First-principles data

When CaY2AlO in P4/mmm is calculated with r2SCAN meta-GGA, the unit-cell edge length a is 4.750 Å, the c is 4.712 Å, the ρ is 4.074 g/cm^3 and the mean nearest-neighbour distance is 2.562 Å.

We ran MGGAC on beta1-Cu$_{3}$Al in Fm$\bar{3}$m, cubic and found that its density of states N(E) averaged over approximately E$_{F}$ ± 0.2 eV is 0.256 states/eV per atom and its mean Fermi velocity ⟨v$_{F}$⟩ is 12.23 10⁵ m/s.

We ran r2SCAN meta-GGA on Hf4IrAu in P4/mmm (+1% uniaxial strain along [001]) and found that its ⟨ε$_{⊥}$⟩ is -0.366 %.

We ran HSE06 hybrid DFT on ScYTa2O8 in P2 (remark: without LO-TO splitting) and found that its highest Γ-point phonon frequency is 833 1/cm.

We ran r2SCAN meta-GGA on orthorhombic Ag$_{3}$NbSe$_{2}$Te$_{2}$ in Cmm2, orthorhombic (remark: doubtful) and found that its average electron effective mass is 1.06 m0.

When orthorhombic La$_{2}$RuGe in Amm2, orthorhombic is calculated with HSE06 hybrid DFT, the lowest q = 0 optical phonon frequency ν$_{opt}$ (minus sign if imaginary) is 64.07 1/cm.

When monoclinic ordered Ga$_{0.25}$Al$_{0.75}$N in C2/m, monoclinic is calculated with DFT (PBEsol) (remark: without LO-TO splitting), the highest Γ-point phonon frequency is 717 1/cm.

When tetragonal Tl$_{2}$SCl$_{4}$IBr in I4mm, tetragonal (at the lattice parameters of Cs$_{2}$SCl$_{4}$IBr) is calculated with evGW@r2SCAN, the calculated electronic band gap is 3.57 eV.

When monoclinic Ge$_{7}$C in Cm, monoclinic (at the lattice parameters of Si$_{7}$C) is calculated with r2SCAN meta-GGA, the lowest q = 0 optical phonon frequency ν$_{opt}$ (minus sign if imaginary) is 33.73 1/cm.

We ran DFT (PBEsol) on trigonal BaInGeH in P3m1, trigonal and found that its lowest q = 0 optical phonon frequency ν$_{opt}$ (minus sign if imaginary) is 92.67 1/cm.

When rhombohedral CoNi$_{2}$Pd in R$\bar{3}$m, rhombohedral is calculated with r2SCAN meta-GGA, the magnetic moment is 0.92 μ_B/atom.

We ran MACE-MPA-0 (machine-learned potential) on Cd2SnSiP4 in I-42m (on the lattice of Cd2SnSiAs4) (remark: without LO-TO splitting) and found that its highest Γ-point phonon frequency is 323 1/cm.

When Al4SbN3 in P21 is calculated with AM05, the calculated electronic band gap is 1.57 eV.

When tetragonal ordered Cs$_{0.5}$Rb$_{1.5}$PdH$_{4}$ in P$\bar{4}$, tetragonal is calculated with DFT (PBEsol), the static relative permittivity is 6.2.

When orthorhombic Cu$_{2}$Ag$_{3}$ in Immm, orthorhombic (at the lattice parameters of Au$_{2}$Ag$_{3}$) is calculated with DFT-LDA, the density of states N(E) averaged over approximately E$_{F}$ ± 0.2 eV is 0.279 states/eV per atom.

We ran DFT (PBEsol) on Ag2GaTlO4 in P-3m1 (remark: without LO-TO splitting) and found that its highest Γ-point phonon frequency is 637 1/cm.

When tetragonal BaVNiP$_{2}$ in I$\bar{4}$m2, tetragonal (under biaxial strain of +1.6% in the (110) plane) is calculated with vdW-DF-cx, the magnetic moment is 0.18 μ_B/atom.

We ran r2SCAN meta-GGA on tetragonal ZrNbRu in I4mm, tetragonal (at the lattice parameters of TaNbRu) and found that its mean nearest-neighbour distance is 2.723 Å and its mean Zr-site bond distance (CN = 14) is 2.977 Å.

When InAl4As2Sb3 in Cm (-2% uniaxial strain along [010]) is calculated with r2SCAN meta-GGA, the lowest q = 0 optical phonon frequency ν$_{opt}$ (minus sign if imaginary) is 43.96 1/cm.

When hexagonal Ti$_{3}$ZnC in P6$_{3}$/mmc, hexagonal is calculated with rMS-RPBEl, the average volume per atom is 14.2 Å3/atom.

When β-Mg$_{2}$Si (under biaxial strain of +2% in the (111) plane) is calculated with SevenNet-0+D3(BJ) (machine-learned potential), the lowest q = 0 optical phonon frequency ν$_{opt}$ (minus sign if imaginary) is 212.4 1/cm.

We ran HLE17 on rhombohedral ordered Sc$_{0.5}$In$_{0.25}$Al$_{0.25}$N in R$\bar{3}$m, rhombohedral and found that its harmonic average of the effective mass of holes over crystal directions is 0.721 m0.

When tetragonal Hf$_{2}$Zr$_{2}$O in P4/mmm, tetragonal is calculated with BEEF-vdW, the density of states N(E) averaged over approximately E$_{F}$ ± 0.2 eV is 0.724 states/eV per atom.

When rhombohedral Na$_{2}$LiAu$_{3}$C$_{6}$ in R32, rhombohedral is calculated with DFT-LDA, the average electron effective mass is 0.25 m0.

We ran RPA@r2SCAN on cubic CaF$_{2}$ in Fm$\bar{3}$m, cubic and found that its ΔH$_{f}$ is -4.19 eV per atom. Experimentally, CaF2 (Fm-3m) has a formation enthalpy of -1225.9 kJ/mol (298 K).

When monoclinic TaMo in C2/m, monoclinic is calculated with EAM (force field), the average volume per atom is 16.7 Å3/atom.

We ran PET-OMAD-S (machine-learned potential) on Mg3Zn3Se5Te in P3m1 and found that its elastic modulus C$_{44}$ is 14.55 GPa, its VRH Poisson's ratio is 0.346, its speed of sound (longitudinal, polycrystalline) is 4.136 km/s, its polycrystalline shear wave velocity is 2.008 km/s and its Debye temperature derived from elastic moduli is 229.2 K.

We ran vdW-DF-cx on rhombohedral KCu$_{2}$BiCl$_{6}$ in R$\bar{3}$, rhombohedral and found that its ΔH$_{f}$ is -1.08 eV per atom.

When TiCo2In in Fm-3m is calculated with DFT-LDA, the calculated electronic band gap is 0.00 eV.

When orthorhombic ordered In$_{0.2}$Ga$_{0.2}$Al$_{0.6}$As in Imm2, orthorhombic is calculated with HSE06 hybrid DFT, the ΔH$_{f}$ is -0.53 eV per atom.

We ran LDA (VWN) on monoclinic YScGe$_{2}$O$_{7}$ in C2, monoclinic (remark: doubtful) and found that its harmonic average of the effective mass of holes over crystal directions is 2.005 m0.

When cubic PbZn$_{3}$Se$_{4}$ in P$\bar{4}$3m, cubic (at the lattice parameters of PbZn$_{3}$S$_{4}$) is calculated with HSE06 hybrid DFT, the calculated electronic band gap is 0.87 eV.